{"compound": "Co3PtPdNi7", "space_group": "Pmmm", "method": "EAM (force field)", "lowest optical phonon at the zone centre (negative if imaginary) [cm⁻¹]": 83.88}